Computed values

* interstitial H in amorphous Ga-Zn oxide (Ga:Zn = 1:1), 162-atom sample no. 3: HISS + transition-state theory with r2SCAN prefactors (remark: a learned potential made the glass; the activation energy is too high, to judge by measurements) log₁₀ Dq (cm² s⁻¹), q = +1, at 100 °C -19.5, log₁₀ Dq (cm² s⁻¹), q = +1, at 200 °C -15.4, log₁₀ Dq (cm² s⁻¹), q = +1, at 300 °C -12.8, log₁₀ Dq (cm² s⁻¹), q = +1, at 400 °C -10.9
* MeNH2 adsorbed on bare Cu(111), coverage 1.14 per nm², intact: RPA@PBEsol//r2SCAN+rVV10 (remark: this method missed its lab check) adsorption energy, negative when adsorption is favourable -0.73 eV
* aqueous complexation reaction [Fe(H₂O)₆]³⁺ + C₂H₄NO₂⁻ = [Fe(C₂H₅NO₂)(OH)(H₂O)₄]²⁺ + H₂O, ligand, in any protonation state: glycinate: PBE0-D3(BJ)/SMD//B3LYP-D4 with 12 explicit outer waters (remark: the same calculation in ωB97M-V/SMD missed its lab check; the method's mean absolute error on like measurements is 2.2 log units) decadic logarithm of the complexation constant at 25 °C 10.0
* hydroxylated α-cristobalite SiO₂(101) with 4.9 single silanols per nm², etch step (*NH)(*O)2SiF + CH3F(g) → (*O)2SiF2···*NH(CH3) (CH3F adding across the Si-N back bond; NH in place of one of the site's O neighbours), in-plane supercell area: 1.63 nm2: ωB97M-V//r2SCAN+rVV10 (remark: not checked against measurements) adsorption energy before reaction (negative if bound) -0.33 eV, ΔE_rxn (separated reactants → product) -0.51 eV
* L12 TiZn₃: RPBE//rev-vdW-DF2 (remark: not checked against measurements) enthalpy of formation -0.18 eV atom⁻¹
* In-Ga-Zn oxide (amorphous, 3:1:2 metal atomic ratio), In atom (bonded to 5 O; 2.84 Å from the defect) at an O vacancy holding one H (charge -1; as H on metal; the missing O was bonded to 2 In and 2 Zn; nearest metals In at 1.3 Å, In at 1.7 Å, In at 2.8 Å, Zn at 3.8 Å and Ga at 3.8 Å): r2SCAN (remark: such values missed their lab check, which had only other elements; a learned potential made the glass; metals trap two of the electrons, and in HSE06 such forms are almost never as stable as charge +1) indium-115 quadrupolar coupling C_Q 436 MHz, asymmetry ηQ of the quadrupole coupling tensor 0.32
* unsupported (001) nanosheet comprising 6 cationic layers of orthorhombic Pca21-Hf₀.₅Zr₀.₅O₂, polar axis c, Hf and Zr in alternate planes, 1×2 cell, with 2 × (OH⁻ added on the positive face and H⁺ added on the negative face), doped with 2 Gd for Hf and 1 O vacancy per 53 Å² cell, dopants in the outermost cation layer at the polarization's positive face: PBEsol on r2SCAN+rVV10 geometries (remark: the same calculation in r2SCAN+rVV10 missed its lab check; includes a lasting rearrangement of the host; the doped film is only metastable with the dopants in the middle) dopant segregation energy relative to the middle of the slab (negative = favorable) -0.416 eV per Gd
* one Au atom on free-standing monolayer 1H-MoS2 with O in place of both S atoms of one column: RPBE on r2SCAN+rVV10 geometries (remark: the same calculation in r2SCAN+rVV10 missed its lab check) energy of the transition state for crossing the sheet, with the free atom as zero 6.04 eV, energy relative to an adatom on the pristine sheet at the transition state for passing through 6.37 eV
* the gas-phase dissociative electron attachment e⁻ + GeCl2(OH2) → GeCl2⁻ + H2O: PBE0-D3(BJ)//ωB97X-D3(BJ) (remark: not checked against measurements) thermochemical threshold at 0 K -0.93 eV
* the reaction Ru(acac)* + O* → Ru* + CH3C(O)2CHC(CH3)O* on Ru(10-15), acac: acetylacetonate: r2SCAN+rVV10//rev-vdW-DF2 (remark: the same calculation in rev-vdW-DF2 missed its lab check; a much lower path may exist) energy barrier measured from the isolated adsorbed reactants 2.77 eV
* diamond cubic Si (Fd-3m), Ga on Si's site next to interstitial C, charge 0, spin 1/2, about C2v symmetry, nucleus: Si with 4 Si at 2.36 to 2.37 Å, 4.95 Å from the atom with the most spin, mean of 4 alike: HSE06 (remark: the isotropic part lacks core polarization) ²⁹Si principal hyperfine coupling constant (smallest in magnitude) -4.56 MHz, ²⁹Si principal hyperfine coupling constant (intermediate in magnitude) -4.73 MHz, ²⁹Si HF tensor principal value Aii (largest in magnitude) -5.27 MHz
* gaseous SiCl2(NMe2)⁺, singlet, cation of: dichloro(dimethylamido)silicon: ωB97X-D3(BJ) Si–Cl distance (center to ligand) 1.959 Å, silicon–nitrogen distance 1.632 Å, ∠Cl–Si–Cl 118 °, angle subtended at Si by Cl and N 121 °
* low-density amorphous InGaZnO₄ (5.53 g/cm³), O atom (bonded to 2 In and 1 Ga; 2.03 Å from the defect) at interstitial H (charge -1; as a hydroxyl; nearest metals In at 2.6 Å, Ga at 2.6 Å, Ga at 3.1 Å, In at 3.3 Å and Ga at 3.4 Å): r2SCAN (remark: not checked against measurements; a learned potential made the glass; metals trap two of the electrons, and in HSE06 such forms are almost never as stable as charge +1; without the cell's charged background, about 0.2 eV higher per unit of positive charge; with the core hole its sign may differ) O 1s binding energy shift in the initial-state approximation, relative to the O mean in the pristine film 0.62 eV, O 1s BE shift (initial state only, same atom, defective minus pristine) 0.19 eV
* one copper atom incorporated on the molybdenum sublattice of tetragonal MoSi₂ at 3.1 Å below the silicon-terminated (112) face: r2SCAN+rVV10 on rescaled rev-vdW-DF2 geometries (remark: the same calculation in rev-vdW-DF2 missed its lab check on pure metals) substitution energy of Cu for Mo relative to bulk Cu and bulk Mo 2.68 eV, ΔE_seg (this site minus the equivalent site at 5.0 Å depth) -0.53 eV
* aqueous-phase scission of the yttrium–oxygen bond in YCl₂(H₂O)-OY(OH)₂(H₂O) (a molecular model for Y₂O₃) by H₂O₂ (whose oxygen–oxygen bond stays intact), microsolvated by 3 extra waters, 1 mol/L etchant, metal binds the entering ligand first: PBE0-D3(BJ)/SMD//B3LYP-D4 (remark: this method missed its lab check; includes the metal's uptake of water; the metal may hold too few waters; forms with a further bridge, which can be much lower, were left out) free energy of the Y–O bond-breaking transition state TS4 relative to the isolated reactants at 25 °C -44.9 kJ/mol, free energy of the product complex with respect to the isolated reactants at 25 °C -60.2 kJ/mol
* one Na atom on free-standing graphene with a six-atom hole (one ring) whose 6 rim atoms each carry one F: r2SCAN+rVV10 (remark: this method missed its lab check) binding energy at the most stable site, relative to the free atom (positive = bound) 1.72 eV, energy of the transition state for crossing the sheet, with the free atom as zero -1.46 eV, E_f at the lowest-energy site (μ_Na = bulk Na) -0.58 eV, saddle-point energy for Na permeation through the sheet, relative to bulk Na -0.33 eV, energy change from an adatom on the pristine sheet to the most stable site -0.79 eV, energy relative to an adatom on the pristine sheet at the transition state for passing through -0.54 eV
* wurtzite GaN (P63mc), Ti on Ga's site, charge 0, spin 1/2, about Cs symmetry, nucleus: N with 3 Ga at 1.93 to 1.94 Å and 1 Ti at 2.01 Å, 2.01 Å from the atom with the most spin, mean of 2 alike: PBEsol on HSE06 geometries isotropic hyperfine parameter A_iso of ¹⁴N 0.35 MHz, ¹⁴N dipolar HFCC A_dip (A∥ = A_iso + 2A_dip) 0.40 MHz, quadrupolar coupling constant CQ for nitrogen-14 -1.43 MHz, Voronoi spin population of the atom 0.010 electrons
* H-doped Rh(111)/bcc Ta(110) coincidence interface, interfacial solute density of one atom per 0.75 nm², 6:5 surface cells in coincidence at 19.5°, tantalum layer strained by -0.4% and -2.4%: r2SCAN (remark: this method missed its lab check; an idealized interface, with no sites tried inside the Ta; the host has moments that may be an artifact; the conductor would break within itself first) Rice-Wang change in cleavage work per impurity atom (negative when embrittling), impurity left on the Ta side of the cleaved interface -1.20 eV, change in ideal work of separation per area, solute remaining on the Ta surface -0.26 J m⁻²
* substitutional B on the Si site plus added H near the a-SiO₂/a-InGaZnO₄ heterointerface (interface model 2), 3.0 Å from interface 1 on the amorphous SiO₂ side: TASK (remark: one site in one model; shallow levels aren't counted) charge state stable throughout the band gap of amorphous InGaZnO₄ 0.00 e
* 3-layer WS₂ with AbA BcB CbC stacking, atomic planes listed from the bottom, A/B/C for anions and a/b/c for cations: HSE06 on r2SCAN+rVV10 geometries (remark: not checked against measurements) proportion of the conduction-band-edge state localised in layer 2 from the bottom 0.00 %, proportion of the conduction-band-edge state localised in layer 3 from the bottom 0.00 %
* anatase TiO2 with 2 In for Ti and 1 O vacancy in 8 formula units, lowest arrangement found, stress-free, space group P1, the ideal anatase cell's axes a ≤ b: PBEsol (remark: not checked against measurements; the anatase cell is probably only metastable; the anatase cell is partly reconstructed) lattice parameter a 3.535 Å, b lattice parameter 3.763 Å, cell length c 10.720 Å, cell volume per formula unit 34.61 Å³, largest cell-angle deviation Δθ_max from 90° 13.5 °
* SiF4 adsorbed on Ni/Si-terminated NiSi(111): rev-vdW-DF2 r_max(F–Si), adsorbate-internal bonds 1.58 Å
* rutile TiO2 with 2 Al for Ti and 1 O vacancy in 12 formula units, one quasi-random cell, stress-free, space group P1, the ideal rutile cell's axes a ≤ b: PBEsol (remark: the same calculation in PBEsol on the r2SCAN+rVV10 structure missed its lab check) aa component of the electronic dielectric tensor 6.30, high-frequency dielectric constant along b 6.26, optical dielectric constant along the c axis 7.21
* the gas-phase reaction RuI2 → RuI + I: CCSD(T)//PBE0-D3(BJ) (remark: not checked against measurements; spin-orbit coupling is treated only roughly; the program warned about an electronic state) BDE at 298 K 272.7 kJ/mol
* N–H bond cleavage on electron attachment to gas-phase NH giving H⁻ and neutral N: B2GP-PLYP-D3(BJ)//ωB97X-D3(BJ) (remark: not checked against measurements) thermochemical threshold at 0 K 2.84 eV
* single-layer WSe₂ with an amorphous HfO₂ overlayer, Hf atom (bonded to 1 F at 1.91 Å and 7 O at 2.06 to 2.66 Å; bonded to the added F; 2.7 Å into the amorphous HfO2 from the interface) at an O dangling bond (backed by one Hf) with F in place of the O (charge 0; 1.3 Å into the amorphous HfO2 from the interface) in a stack: PBEsol ΔSCF on HSE06+D3(BJ) geometries (remark: atoms' shifts narrowly missed their lab check; one small model of the interface; the frozen core made Hf's shifts 21% too large in test molecules) Hf 4f core-level shift with respect to the mean binding energy in the interior of a-HfO₂ without the defect 0.12 eV, Hf 4f initial-state shift with respect to the average binding energy in the interior of the amorphous HfO₂ without the defect 0.06 eV, final-state shift ΔEFS(Hf 4f) vs. the mean line inside a-HfO₂ without the defect 0.06 eV
* F⁻ production by DEA to gas-phase TiF₄ with TiF₃ as the neutral fragment: PBE0-D3(BJ)//ωB97X-D3(BJ) (remark: not checked against measurements) thermochemical threshold at 0 K 2.37 eV
* Ti-doped SnO₂ (P42/mnm, 6.25% of Sn sites substituted, 1.7×10²¹ cm⁻³), periodically repeated neutral dopants, lattice constants fixed at the undoped r2SCAN values, no SOC: r2SCAN (remark: not checked against measurements) change in VBM energy due to doping, with the host atom cores as reference 0.051 eV, VBM spectral weight 99 %, titanium character of the valence band edge 0.0 %, doping-induced conduction band edge shift (aligned at the host cores) 0.222 eV, conduction-band-edge spectral weight after doping 92 %, titanium character of the conduction band edge 1.4 %
* a-TiO₂ (4.1 OH/nm²), bis(ethylcyclopentadienyl)ruthenium adsorbed on a full inhibitor layer of aniline (bound by aniline + OH* → C6H6N* + H2O; 2.7 per nm²), less one molecule per cell,, 1.46 nm² periodic slab model: r2SCAN+rVV10 (remark: not checked against measurements; one patch of a glass that a learned potential made) molecular E_ads, negative for exothermic adsorption -1.14 eV
* HfO₂, tetragonal, S.G. P42/nmc, 50% of cation sites occupied by Zr, stress-free, Hf₁₆Zr₁₆O₆₄ SQS supercell, one configuration: r2SCAN+rVV10 (remark: this method missed its lab check) energy referenced to the polar Pca21 structure 53.8 meV per formula unit
* α-Al2O3 (R-3c), S on O's site, neutral: HSE06 distance between S and its 2 nearest Al neighbours 2.09 Å, radial force constant kr between S and each of its 2 nearest Al neighbours 16.3 eV/Å², distance from S to each of its 3rd to 4th closest Al neighbors 2.17 Å, k_stretch(S–Al) for the 3rd–4th nearest Al 10.7 eV/Å²
* pre-reaction complex in the gas-phase reaction of WCl₅ with Si(OCH₃)(OSiH₃)₃ to give W(OSi(OSiH₃)₃)Cl₄ and CH₃Cl, doublet; second reactant: a molecular model of a methoxy group; surface modeled: silica: ωB97M-V//ωB97X-D3(BJ) (remark: not checked against measurements; strong spin-orbit coupling is left out) enthalpy relative to the separated reactants at 298 K -80.1 kJ/mol